* MoCo<sub>5</sub>Pt<sub>6</sub> [Immm]: PBEsol longitudinal speed of sound in a polycrystal 5.167 km/s, transverse speed of sound in a polycrystal 2.857 km/s, elastic Debye temperature 400.6 K
* ScZrZn<sub>2</sub> [Fm-3m]: PET-MAD-S 1.6 (machine-learned potential) longitudinal speed of sound in a polycrystal 4.206 km/s, transverse speed of sound in a polycrystal 1.772 km/s, elastic Debye temperature 225.3 K
* MoCuRu3Ni3 [Pmm2]: PBEsol longitudinal speed of sound in a polycrystal 5.991 km/s, transverse speed of sound in a polycrystal 3.008 km/s, elastic Debye temperature 433.8 K
* Hf6In2S [Fm-3m]: PET-OMAD-S+D3(BJ) (machine-learned potential) longitudinal speed of sound in a polycrystal 3.628 km/s, transverse speed of sound in a polycrystal 1.706 km/s, elastic Debye temperature 209.7 K
* B<sub>12</sub>SbP [R3m]: PBEsol longitudinal speed of sound in a polycrystal 10.56 km/s, transverse speed of sound in a polycrystal 6.684 km/s, elastic Debye temperature 1035 K
* Ra<sub>2</sub>CaWO<sub>6</sub> [Fm-3m]: PET-MAD-S 1.6 (machine-learned potential) longitudinal speed of sound in a polycrystal 4.500 km/s, transverse speed of sound in a polycrystal 2.620 km/s, elastic Debye temperature 345.4 K
* Zr<sub>10</sub>MoW [P-1]: PBEsol longitudinal speed of sound in a polycrystal 4.449 km/s, transverse speed of sound in a polycrystal 2.231 km/s, elastic Debye temperature 270.6 K
* Mn<sub>2</sub>FeGe [F-43m]: PET-OMat-S (machine-learned potential) longitudinal speed of sound in a polycrystal 6.435 km/s, transverse speed of sound in a polycrystal 3.508 km/s, elastic Debye temperature 514.4 K
* ZrTaTiWC<sub>4</sub> [Cm]: HSE06 longitudinal speed of sound in a polycrystal 7.590 km/s, transverse speed of sound in a polycrystal 4.566 km/s, elastic Debye temperature 677.5 K
* MnNi<sub>2</sub>Zn [I4/mmm]: PBEsol longitudinal speed of sound in a polycrystal 5.593 km/s, transverse speed of sound in a polycrystal 2.890 km/s, elastic Debye temperature 427.5 K
* In3Ga2As3PSb [Cm]: SevenNet-l3i5+D3(BJ) (machine-learned potential) longitudinal speed of sound in a polycrystal 3.974 km/s, transverse speed of sound in a polycrystal 2.016 km/s, elastic Debye temperature 224.9 K
* Be<sub>3</sub>ZnTe<sub>2</sub>S<sub>2</sub> [Cmm2]: r2SCAN longitudinal speed of sound in a polycrystal 5.482 km/s, transverse speed of sound in a polycrystal 3.205 km/s, elastic Debye temperature 392.3 K